* AlAs, aluminum-on-arsenic antisite defect, total magnetization (μB): 1 for q = -1, 0 for q = -2: HISS (remark: this method missed its lab check) (-/2-) level relative to the valence band maximum 1.85 eV, (-/2-) level's depth below the conduction band minimum 0.53 eV
* m-HfO2, copper–lanthanum defect pair (Cu_i–La_Hf), total magnetization (μB): 1 for q = +1, 0 for q = 0: DD-r2SCAN + one-dimensional multiphonon theory with HSE06 coupling (remark: one vibration describes it poorly; other routes probably dominate; such values missed their lab check badly, and real capture can be far faster) electron capture cross section by direct multiphonon emission at 300 K for the defect in charge state +1 2.7e-24 cm²
* c-BN, magnesium substituting for boron, total magnetization (μB): 2 for q = +1, 1 for q = 0: DFT (r2SCAN) (remark: one charge would lose its carrier to a band; depends on the cell's size; this method missed its lab check) (+/0) level relative to the valence band maximum -0.09 eV, (+/0) level's depth below the conduction band minimum 5.08 eV
* cubic CdSe (F-43m), cleavage along the (100) plane, stepped cleavage surface, 6.13 Å × 6.13 Å surface cell: DFT (r2SCAN) (remark: not checked against measurements; may depend on the slab's thickness) ideal work of separation to form two relaxed surfaces in the most favorable configuration found with r2SCAN 0.939 J/m2
* initially clean Si(100)-p(2×2) buckled-dimer surface with F at a coverage of 13.5 × 10¹⁴ cm⁻², one impact of a neutral 50 eV Ar atom, incident at 30° from the normal, on a line that passes 1.53 Å from F 1.0 Å above the top and 1.74 Å from F 0.9 Å above the top, slab at 0 K, at the moment of the greatest force on the projectile: PBEsol on r2SCAN geometries (remark: not checked against measurements; one trajectory, not a mean) system potential energy measured from that of the unperturbed target and the free projectile 17.17 eV
* Ge, substitutional iron atom, at the measured lattice, charge -2, spin 2, about D2d symmetry, nucleus: Fe with 4 Ge at 2.40 Å, part of the defect and with the most spin: r2SCAN on HSE06 geometries local spin population from Voronoi analysis 3.336 electrons
* interstitial O near the interface of amorphous HfO2 on amorphous InGaZnO4, 5.5 Å into the amorphous HfO2 from interface 2, bonded to 2 Hf + 1 O at charge +2, bonded to 3 Hf at charge -2: hybrid DFT (HSE06) (remark: one site in one model; the defect moves or rebonds away from this site) net spin magnetic moment in charge state +2 0.00 μ_B, shortest bond distance from the O atom, to a neighboring O, charge state +2 1.438 Å, partial charge of the oxygen atom from intrinsic atomic orbitals, charge state +2 -0.46 e
* Q³ α-cristobalite SiO2(101) surface (4.9 SiOH nm⁻²), band of the Hf-N stretch of N bonded to two C and Hf (mixed with the rock of CH3 bonded to N; symmetric N-C stretch of CH3 bonded to N; the higher in wavenumber of 2 such; one mode per cell) at the reacting site after the step O-H* + HfCp(NMe2)3 → O-Hf(C5H5)(NMe2)2* + HNMe2, cell area 1.6 nm²: r2SCAN+rVV10 (remark: not checked against measurements; the product may have lower forms) out-of-plane IR intensity per cell 0.1 km/mol
* amorphous In-Ga-Zn oxide (In:Ga:Zn = 4:1:1), In atom (bonded to 5 O; to 6 O without the defect; 2.79 Å from the defect) at an O vacancy (charge 0; the missing O was bonded to 3 In; nearest metals In at 1.5 Å, In at 2.3 Å, In at 2.8 Å, In at 3.8 Å and In at 3.9 Å): LAK on r2SCAN geometries (remark: such values missed their lab check, which had only other elements; a learned potential made the glass; includes a lasting rearrangement of the glass) quadrupole coupling constant C_Q of ¹¹⁵In 249 MHz
* diamond(100)-(2×1), with one H on each dimer atom, after replacing 11.9 H per nm² by Br, 1.01 nm² cell: r2SCAN+rVV10 (remark: a rebuilt layer, which a real surface needn't reach; from a provisional projection) Br-C ICOHP (avg.), added Br attached to 1 C -7.10 eV, average Br–C ICOBI of added Br atoms coordinated to 1 C 0.98
* polar orthorhombic (Pca21) HfO2 with Y on 12.5% of the cation sites and compensating vacancies on 3.12% of the O sites, with the dopants filling adjacent cation planes in turn, normal to the polar phase's c axis, stress-free, Hf28Y4O62 cell, uniform polarization reversal with oxygen crossing the cation planes, through Pbcm: DFT (LDA) (remark: the same calculation in r2SCAN+rVV10 missed its lab check; a more distorted form of the stress-free polar phase is lower; includes an atom's hop to another site; real films switch at far lower fields) intrinsic coercive field from max. dE/dP along the path, forward switching 21.2 MV/cm, intrinsic coercive field for backward switching, from the steepest slope of the energy path 21.9 MV/cm
* intermediate in the gas-phase ligand metathesis RhCl(PF3)2 + SiH(CH3)3 → RhH(PF3)2 + SiCl(CH3)3, 2S+1 = 1, sole reacting bonds present: Rh–Cl (reactant side), Rh–H (product side): ωB97X-D3(BJ) Rh–Cl distance (bond broken in the reaction) 2.31 Å, Mayer bond order (MBO) of the Rh–Cl bond cleaved during the reaction 0.89, Si–H distance (bond broken in the reaction) 2.72 Å, Mayer bond order (MBO) of the Si–H bond cleaved during the reaction 0.03, Rh–H distance (bond formed in the reaction) 1.58 Å, Mayer bond order of the Rh–H bond formed in the reaction 0.82